beta-Ga2O3 (space group C2/m, no. 12), Ca_Ga-Ti_Ga pair, defect charge 0, Ga site with CN = 6, host d(Ga–O) = 1.94–2.07 Å; r²SCAN (remark: such values missed their lab check); O 1s binding energy shift relative to defect-free bulk in the initial-state approximation (single atom 3.3 Å from the defect centre): 0.45 eV; O 1s binding energy shift relative to defect-free bulk in the initial-state approximation (single atom 3.4 Å from the defect centre): 0.06 eV; O 1s BE shift vs. the defect-free crystal in the initial-state approximation (single atom 3.6 Å from the defect centre, 3rd highest in value of 3 environments at this distance): -0.82 eV; oxygen 1s initial-state chemical shift in binding energy, referenced to the perfect lattice, for the atom with the 2nd highest value among 3 distinct kinds lying 3.6 Å from the centre of the defect: -0.52 eV; initial-state ΔEB(O 1s), defective minus perfect crystal, for a single atom 3.6 Å from the defect centre (highest signed value of 3 site types there): 0.31 eV
HfZrO4 (space group Pc, no. 7), C_O-La_Zr pair, polar orthorhombic phase, alternating Hf/Zr (001) layers, charge state -1, O site coordinated by 2 Hf (2.13–2.25 Å) and 2 Zr (2.13–2.26 Å); r²SCAN (remark: such values missed their lab check); initial-state ΔEB(O 1s), defective minus perfect crystal, for a single atom 2.4 Å from the defect centre (lower signed value of 2 site types there): -0.33 eV; O 1s BE(defective) − BE(pristine), initial state only, single atom, higher-valued of 2 kinds of site at 2.4 Å from the defect centre: -0.24 eV; O 1s binding energy shift relative to defect-free bulk in the initial-state approximation (single atom 2.7 Å from the defect centre): 0.07 eV; initial-state ΔEB(O 1s), defective minus perfect crystal, for a single atom 2.8 Å from the defect centre (lower signed value of 2 site types there): -0.39 eV; O 1s BE(defective) − BE(pristine), initial state only, single atom, higher-valued of 2 kinds of site at 2.8 Å from the defect centre: 1.40 eV; O 1s binding energy shift relative to defect-free bulk in the initial-state approximation (single atom 3.0 Å from the defect centre): -0.47 eV
monoclinic ZrO2, Te_O defect, defect charge +2, O site with CN = 3, host d(O–Zr) = 2.05–2.16 Å; r²SCAN (remark: such values missed their lab check); initial-state ΔEB(O 1s), defective minus perfect crystal, for a single atom 3.4 Å from the defect centre (lower signed value of 2 site types there): 0.38 eV; O 1s BE(defective) − BE(pristine), initial state only, single atom, higher-valued of 2 kinds of site at 3.4 Å from the defect centre: 0.45 eV; O 1s binding energy shift relative to defect-free bulk in the initial-state approximation (single atom 3.5 Å from the defect centre): 0.13 eV; O 1s binding energy shift relative to defect-free bulk in the initial-state approximation (single atom 3.6 Å from the defect centre): 0.53 eV; O 1s binding energy shift relative to defect-free bulk in the initial-state approximation (single atom 4.3 Å from the defect centre): 0.68 eV; O 1s binding energy shift relative to defect-free bulk in the initial-state approximation (single atom 4.6 Å from the defect centre): 0.70 eV
A-La2O3, Sr_La-Zr_La pair, charge state 0; r²SCAN (remark: such values missed their lab check); O 1s binding energy shift relative to defect-free bulk in the initial-state approximation (single atom 1.3 Å from the defect centre): 0.18 eV; O 1s binding energy shift relative to defect-free bulk in the initial-state approximation (single atom 1.7 Å from the defect centre): 0.26 eV; initial-state EB(defective) − EB(pristine) for O 1s, averaged over 2 atoms 2.9 Å from the defect center: 0.31 eV; initial-state EB(defective) − EB(pristine) for O 1s, averaged over 2 atoms 3.1 Å from the defect center: -0.16 eV; initial-state EB(defective) − EB(pristine) for O 1s, averaged over 2 atoms 3.5 Å from the defect center: -0.08 eV; initial-state EB(defective) − EB(pristine) for O 1s, averaged over 2 atoms 4.0 Å from the defect center: -0.16 eV